First-principles data

We ran r2SCAN+rVV10 on Ni3Au2CuSn6 [P-31m] and found that its near-Fermi-level density of states (DOS, window half-width ≈ 0.4 eV) is 0.403 states/eV per atom.

When Nb6PtGe [Pm-3] is calculated with rMS-RPBEl, the near-Fermi-level density of states (DOS, window half-width ≈ 0.4 eV) is 1.184 states/eV per atom.

We ran DFT (r2SCAN) on neutral Mg on the Cu site in Mg3PdCu [Cmcm] (supercell of 30 atoms) and found that its near-Fermi-level density of states (DOS, window half-width ≈ 0.4 eV) is 0.307 states/eV per atom.

We ran DFT (r2SCAN) on an O-on-N substitution in Sc2TiSnN [P4/mmm] (site fraction 1/6) and found that its near-Fermi-level density of states (DOS, window half-width ≈ 0.4 eV) is 0.805 states/eV per atom.

When a Pb-on-Ge substitution in Au3Cu2Ge [P4/mmm] (site fraction 1/4) is calculated with DFT (r2SCAN), the near-Fermi-level density of states (DOS, window half-width ≈ 0.4 eV) is 0.302 states/eV per atom.

When L12 FePd3 [Pm-3m] is calculated with HISS, the near-Fermi-level density of states (DOS, window half-width ≈ 0.4 eV) is 0.357 states/eV per atom, the spin polarisation near the Fermi level is -30.45 % and the highest spin moment of any atom is 3.892 Bohr magnetons. Experimentally, it has an ordered moment of 3.1 μB (ordered, for Fe).

When a neutral missing Ca atom in Ca2Pd2Cu [Immm] (supercell of 30 atoms) is calculated with DFT (r2SCAN), the near-Fermi-level density of states (DOS, window half-width ≈ 0.4 eV) is 0.340 states/eV per atom.

We ran r2SCAN+rVV10 on YNi4Sb2 [P42/mnm] and found that its near-Fermi-level density of states (DOS, window half-width ≈ 0.4 eV) is 0.742 states/eV per atom.

We ran HISS on Cd substituting for Cu in Ba2AuCuAs2 [P-6m2] (1 in 4) and found that its near-Fermi-level density of states (DOS, window half-width ≈ 0.4 eV) is 0.258 states/eV per atom.

We ran hybrid DFT (HSE06) on SrMgPd5P2 [P4/mmm] and found that its near-Fermi-level density of states (DOS, window half-width ≈ 0.4 eV) is 0.221 states/eV per atom.

When HfTiAu2 [C2/m] is calculated with DFT (r2SCAN), the near-Fermi-level density of states (DOS, window half-width ≈ 0.4 eV) is 0.588 states/eV per atom, the spin polarisation near the Fermi level is 21.03 %, the shear modulus (VRH average) is 48.25 GPa, the VRH Young's modulus is 130.6 GPa, the highest spin moment of any atom is 1.222 Bohr magnetons and the enthalpy of mixing ΔH_mix from the Pmma end members TiAu and HfAu is -40.06 meV/atom.

When Zr2GaB [R-3m] is calculated with DFT (r2SCAN), the near-Fermi-level density of states (DOS, window half-width ≈ 0.4 eV) is 0.494 states/eV per atom.

We ran rVV10 on neutral S on the vanadium site in TaWV2S8 [P-6m2] (supercell of 36 atoms) and found that its near-Fermi-level density of states (DOS, window half-width ≈ 0.4 eV) is 0.400 states/eV per atom, its spin polarisation near the Fermi level is -5.79 %, its net μ_spin per cell is 4.352 Bohr magnetons and its highest spin moment of any atom is 0.820 Bohr magnetons.

When Sr2ScPt4Zn3 [P-4m2] is calculated with DFT (r2SCAN), the near-Fermi-level density of states (DOS, window half-width ≈ 0.4 eV) is 0.412 states/eV per atom.

We ran DFT (r2SCAN) on an I-on-Te substitution in Ni2AgTe3 [P-3m1] (site fraction 1/18) and found that its near-Fermi-level density of states (DOS, window half-width ≈ 0.4 eV) is 0.258 states/eV per atom.

When neutral Sn on the Au site (next to 1 Au, 1 In and 6 Sn) in PdAu3In3Sn3 [P3m1] (supercell of 30 atoms) is calculated with DFT (LDA) (remark: doubtful), the near-Fermi-level density of states (DOS, window half-width ≈ 0.4 eV) is 0.380 states/eV per atom.